DFT-LDA predicts that CsY$_2$TlSe$_4$ (space group P-6m2) (remark: doubtful: it includes the strain energy of another functional's geometry) has an energy of formation of -1.56 eV/atom.